Simulation summary

Q: What does ωB97M-V//ωB97X-D3(BJ) give for gaseous IrF6⁺ (cation of: iridium hexafluoride)?
A: The ground-state multiplicity is 3.